DFT results

elementary step Mo(PF2)* + * → Mo* + PF2* on Mo(110)
functional: harmonic transition-state theory on optB88-vdW//rev-vdW-DF2
remark: the same calculation in rev-vdW-DF2 missed its lab check on barriers; the saddle has no imaginary mode on a rigid slab
log10 of the forward rate coefficient in s⁻¹ at 200 °C: 10.9
log10 of the forward rate coefficient in s⁻¹ at 300 °C: 11.1
log10 of the forward rate coefficient in s⁻¹ at 400 °C: 11.3
log10 kb (s⁻¹ per site, unit coverages) at 300 °C: 10.3

hydroxylated monoclinic ZrO2(-111), with 4.5 bridging OH per nm², after replacing 3.0 OH per nm² by F, reaction OH(surface) + HF(g) → F(surface) + H2O(g), 1.33 nm² cell
functional: HSE06//r2SCAN+rVV10
remark: not checked against measurements
cumulative average reaction energy up to this coverage, starting from zero: -0.54 eV
mean ΔE_rxn from 1.5 nm⁻² up to this coverage: -0.51 eV

OH-terminated α-cristobalite SiO2(101) bearing 4.9 single Si–OH groups per square nanometer, Cl atom (bonded to Ta; Cl-Ta 2.35 Å; one of 4 alike) of intact adsorbed TaCl5, areal coverage of 0.61 per square nanometer
functional: r2SCAN on r2SCAN+rVV10 geometries
Bader charge on Cl in the ground state: -0.57 e
Q_Bader of Cl (final state, incl. core-hole charge): 0.08 e
number of electrons gained by the adsorbate on core-hole formation from Bader analysis, which overestimates the charge transfer: 0.09
initial-state Cl 2p3/2 CLS range over like atoms (max − min): 0.12 eV

γ-brass Ir2Zn11
functional: RPBE//rev-vdW-DF2
remark: not checked against measurements
formation energy: -0.2 eV atom⁻¹

IGZO (InGaZnO4) (P2/m), Au substituting for Ga (Au_Ga), ordered cation arrangement, net magnetization 1 μB (q = +1), 0 μB (q = 0)
functional: HSE
remark: such barriers missed their lab check, and real ones can be far lower
Eb,n (classical, CC diagram, q = +1 before capture): 0.58 eV
nonradiative electron capture barrier in the Marcus approximation, charge state +1 before capture: 0.63 eV
classical hole capture barrier at charge 0 from the configuration coordinate diagram: 0.01 eV
ΔEb for h⁺ capture (Marcus), initial charge state 0: 0.01 eV

polar orthorhombic (Pca21) HfO2 with Ta on 6.25% of the cation sites and N on 3.12% of the anion sites, stress-free, one quasi-random Hf30Ta2O62N2 cell, single domain, axis 1 the long one and 3 along the polarization as counted from fluorite
functional: GGA-PBEsol
remark: not checked against measurements
piezoelectric tensor component d33: -1.6 pm/V
piezoelectric tensor component d31: -3.2 pm/V
piezoelectric tensor component d32: -2.0 pm/V
piezoelectric tensor component d15: -3.2 pm/V
piezoelectric tensor component d24: 8.1 pm/V
d33,f piezo coefficient of a clamped thin film (c-axis direction): -3.22 pm/V

glassy Si2N2O, reaction Si-O + NH3 → Si-NH2 + H-O of one molecule with one Si-O bond, after reaction at a single site chosen for low TS energy (bond length 1.63 Å, attacked Si bound to 3 O and 1 N, leaving O bound to 2 Si at 120° to the reacting bond)
functional: r2SCAN+rVV10
remark: a learned potential made the glass; the attacked bond doesn't fully break
Bader atomic charge Q of the attacked silicon centre: 3.19 e
QTAIM charge of the leaving O atom: -1.57 e
net atomic charge of the molecule's N from Bader analysis: -1.61 e
net atomic charge of the transferred H from Bader analysis: 0.68 e

gas-phase dissociative ionization e⁻ + GeMe(NH2) → GeMe⁺ + NH2 + 2 e⁻
functional: B2GP-PLYP-D3(BJ)//ωB97X-D3(BJ)
remark: not checked against measurements
thermodynamic threshold (T = 0 K): 10.73 eV

diamond-cubic Ge (Fd-3m), As on Ge's site, charge +1
functional: r²SCAN
As displacement from the ideal lattice site: 0.00 Å

the reaction Co(Cp)* + H* → Co* + CpH* on Si-terminated CoSi2(111)
functional: r2SCAN+rVV10//rev-vdW-DF2
remark: the same calculation in rev-vdW-DF2 missed its lab check; the saddle is only one stage's, and another may be higher; DFT didn't follow the whole path
activation barrier with respect to the separately adsorbed reactants: 1.92 eV

aqueous cleavage of the Si-Ge bond of Si(OSiH3)(GeH3)2-GeH3 (a cluster model of SiGe under its native oxide) by HF, 1 M etchant, 3 more waters treated explicitly, associative channel
functional: ωB97M-V/SMD//B3LYP-D4
remark: this method missed its lab check
ΔEel(separated reactants → reactant complex): -25.7 kJ mol⁻¹
Eel(TS1) − Eel(separated reactants) for Si–F bond formation with 2 H transfers: 2.0 kJ mol⁻¹
E_elec rel. to isolated reactants (INT, adduct): -4.5 kJ mol⁻¹
electronic energy ΔEel of the second TS (H transfer with rupture of the Si–Ge bond) referenced to the infinitely separated reactants: 20.4 kJ mol⁻¹
Eel(product complex) − Eel(separated reactants): -102.6 kJ mol⁻¹

wurtzite AlN containing 16.7 at.% boron relative to total cations, (0001) film, -2% biaxial strain, one Al40B8N48 SQS, lowest-barrier unconstrained switching path found, 48 f.u.
functional: r2SCAN+rVV10
VTS per cation: 18.93 Å^3
(c/a)_TS: 1.689
theoretical Eg (at the transition state): 4.9 eV

MoI2* + H* → MoI* + HI* on the Si-terminated (10-11) surface of hexagonal MoSi2
functional: r2SCAN+rVV10//rev-vdW-DF2
remark: this method puts whole depositions too far uphill
ΔE_rxn (species adsorbed separately): 1.63 eV

F2 on clean monoclinic HfO2(-111), coverage 0.76 per nm², reacted: split into 2 × F (on Hf), 1 F-F bond opened
functional: rev-vdW-DF2//r2SCAN+rVV10
remark: not checked against measurements
reaction energy for chemisorption from the gas, with reaction at the surface (negative = exothermic): -3.62 eV

exchange reaction WF6(g) + TiCl4(g) → WClF5(g) + TiCl3F(g)
functional: ωB97M-V//ωB97X-D3(BJ)
Eckart transmission coefficient for the highest-energy transition state at 100 °C: 1
Eckart transmission coefficient for the highest-energy transition state at 200 °C: 1
Eckart transmission coefficient for the highest-energy transition state at 300 °C: 1
Eckart transmission coefficient for the highest-energy transition state at 400 °C: 1

dissociation C3H4O4 ⇌ C3H3O4⁻ + H⁺ in water, ligand, in any protonation state: malonate
functional: r2SCAN-D4/SMD//B3LYP-D4 with no outer waters and a literature proton hydration energy
remark: the same calculation in ωB97M-V/SMD missed its lab check; the method's mean absolute error on like measurements is 3.4 log units
dissociation constant (pKa, 25 °C): -0.3

short-circuited W(110)/Hf0.5Zr0.5O2(001)/W(110) capacitor with a polar Pca2_1 film, 8 cation planes thick, ordered alloy, bcc W strained to fit the film, abrupt single-domain model, polarization counted from cubic fluorite, with 1/2 O added for each outermost cation at its top interface, at the top electrode
functional: TASK on r2SCAN+rVV10 geometries
remark: the same calculation in r2SCAN+rVV10 missed its lab check; includes any change in the interface's bonding
n-type SBH difference between polarization states (away from minus toward the electrode): 0.34 eV

(0001)-oriented α-Al2O3 with its surface hydroxylated to 15.3 bridging OH per nm², C atom (bonded to 3 F and C) of intact adsorbed CF3COOH, areal coverage of 0.73 per square nanometer
functional: r2SCAN ΔSCF on r2SCAN+rVV10 geometries
remark: not checked against measurements; partly dissociated, with a bond stretched by over 18%
C 1s binding energy minus that of C bonded to 3 F and C in gaseous CF3COOH: -2.25 eV
initial-state contribution to the C 1s core-level shift relative to C bonded to 3 F and C in gas-phase CF3COOH: -1.41 eV
C 1s BE shift due to final-state effects (ref. C bound to 3 F and C in CF3COOH vapour): -0.84 eV

gaseous AsCl2(OiPr)
functional: PBE0-D3(BJ)
As-L bond length (L bound through Cl): 2.196 Å
As-L bond length (L bound through O): 1.736 Å
intrinsic atomic orbital (IAO) charge of the central As atom: 0.98 e
QTAIM atomic charge q(As) at the central atom: 1.56 e

4H-silicon carbide (P63mc), pair made of P substituting for Si and interstitial C (P_Si–C_i), 4H polytype, charge +1, Cs symmetry, atom: the defect's C, with 1 C and 2 Si as neighbours
functional: r²SCAN
remark: the ground state's spin is unsure
largest eigenvalue of the on-site force-constant matrix (all other atoms held fixed): 52.3 eV/Å²
on-site IFC (intermediate axis, other atoms fixed): 36.0 eV/Å²
self-force constant along the softest principal axis with the rest of the lattice frozen: 5.38 eV/Å²

c-boron arsenide, Hf substituting for B (Hf_B), charge state +1, off-center Hf, free-carrier scattering neglected
functional: PBEsol (partly with r2SCAN force constants) + T-matrix and Boltzmann transport
remark: the same calculation in r2SCAN missed its lab check on dopants that give free carriers; from a small supercell, whose images affect the defect strongly
lattice thermal conductivity κL (300 K, 1e17 defects/cm³): 1210 W m⁻¹ K⁻¹
κph (T = 300 K, n_def = 1 × 10¹⁸ cm⁻³): 942 W m⁻¹ K⁻¹
κph (T = 300 K, n_def = 1 × 10¹⁹ cm⁻³): 340 W m⁻¹ K⁻¹
phonon thermal conductivity at 300 K and a defect density of 1 × 10²⁰ cm⁻³: 81.9 W m⁻¹ K⁻¹

vacuum-separated Hf0.5Zr0.5O2 (100) slab containing 6 cation layers and constructed from the monoclinic structure (space group P21/c), alternating Hf/Zr layers, coverage of 3 H2O per 27 Å² surface cell on each side
functional: HSE06 on r2SCAN+rVV10 geometries
remark: not checked against measurements; some molecules are loosely bound and turn easily; sensitive to the arrangement of H
magnitude of the vacuum potential step across the slab: 0.02 eV
ionisation energy minus that of the adsorbate-free film (taken from the bulk valence band edge, mean of both sides): -1.27 eV

(Ba, Mo)-codoped t-ZrO2 (P42/nmc) with dopants on 6.25% and 6.25% of cation sites, respectively, stress-free, Zr28Ba2Mo2O64 SQS supercell, one configuration
functional: DFT-LDA
remark: not checked against measurements
mean high-frequency relative permittivity: 5.66

ethylcyclopentadienyl dissociation to cyclo[C(CHCH3)CHCHCHCH] + H (all species adsorbed on Rh(111))
functional: RPBE//rev-vdW-DF2
energy barrier for the surface reaction from the adsorbed initial state: 0.48 eV

a single Co adatom on Co(0001) under 3% of biaxial compression
functional: r2SCAN+rVV10
remark: not checked against measurements
adatom migration barrier for hopping in the most favourable direction: 0.048 eV

polar orthorhombic (Pca21) Hf0.5Zr0.5O2 with Ca on 3.12% of the cation sites and compensating vacancies on 1.56% of the O sites, (111) film at -1% biaxial strain, one quasi-random Zr16Hf15CaO63 cell, lowest unconstrained path found for polarization reversal in 32 formula units
functional: r²SCAN
remark: not checked against measurements
activation barrier for ferroelectric switching: 40.4 meV per formula unit

F/Cu(110) with 16.7 F atoms nm⁻² adsorbed on the originally clean surface, reaction HF(g) → F(surface) + 1/2 H2(g), A = 0.72 nm² per surface cell
functional: r2SCAN+rVV10
remark: this method missed its lab check; a rebuilt layer, which a real surface needn't reach
cumulative average reaction energy up to this coverage, starting from zero: -0.21 eV

Sc4Ir7Si6 (Im-3m), r²SCAN geometry
functional: GGA-PBEsol
G/A (ballistic) across (001): 0.320 ×10¹⁵ S/m²
G/A (ballistic) across (110): 0.337 ×10¹⁵ S/m²
G/A (ballistic) across (111): 0.344 ×10¹⁵ S/m²

cubic Y2O3 (Ia-3), Gd on Y's site, on the 24d site with 6 O neighbours at a mean 2.28 Å
functional: r²SCAN
remark: this charge state isn't settled
d_min(Gd–O), q = +1: 2.18 Å
off-center displacement of Gd (charge state +1): 0.08 Å
d_min(Gd–O), q = -1: 2.25 Å
off-center displacement of Gd (charge state -1): 0.14 Å

Ag in place of one Si atom in the top plane of the Ru/Si-terminated CsCl-type RuSi(110) surface
functional: BEEF-vdW on rescaled rev-vdW-DF2 geometries
remark: the same calculation in rev-vdW-DF2 missed its lab check on pure metals
E_sub (Ag replacing Si, solid Ag and Si as references): 1.29 eV
energy change on moving the impurity to this site from an equivalent site 4.2 Å below the surface: -1.65 eV

amorphous SiO2 with one added Sr atom, q = +2, EF = Eg/2 above the VBM, average of the lowest-energy sites of all cells
functional: r²SCAN
remark: not checked against measurements; a learned potential made the glass
solution energy with bulk strontium as the reference state: -2.50 eV
solution energy relative to a free Sr atom: -4.33 eV

clean W(110) surface, reaction Hf(NMe2)4 → C8H23HfN4* + H* (by C-H scission; Hf(NMe2)4 = tetrakis(dimethylamido)hafnium) at a full inhibitor layer of p-toluidine (bound by toluidine → C7H8N* + ½ H2; 2.0 per nm²), surface cell area 1.48 nm², p = 10 Pa
functional: transition-state theory on optB88-vdW//r2SCAN+rVV10
remark: not checked against measurements; an unconfirmed saddle; assumes that the H is carried off; the inhibitors move aside, over an unknown barrier; with estimated vibrations
log₁₀ of the net reaction rate per surface site (s⁻¹) at 150 °C, side reactions ignored: -13.8
log₁₀ of the net reaction rate per surface site (s⁻¹) at 250 °C, side reactions ignored: -12.5
log₁₀ of the net reaction rate per surface site (s⁻¹) at 350 °C, side reactions ignored: -11.6